Calculated properties

formula	space group	system	functional	interatomic distance for the most elongated Ge–Ge neighbor pair under 0% tensile strain [Å]	interatomic distance for the most elongated Ge–Ge neighbor pair under 1% tensile strain [Å]	interatomic distance for the most elongated Ge–Ge neighbor pair under 2.5% tensile strain [Å]	interatomic distance for the most elongated Ge–Ge neighbor pair under 5% tensile strain [Å]	interatomic distance for the most elongated Ge–Ge neighbor pair under 7.5% tensile strain [Å]	interatomic distance for the most elongated Ge–Ge neighbor pair under 10% tensile strain [Å]
Ge	Fd-3m	under a constant hydrostatic pressure of 8 GPa, in tension along [100], other stresses relaxed, stress and strain counted from the hydrostatic state	DFT (r2SCAN)	2.387	2.390	2.394	2.404	2.415	2.428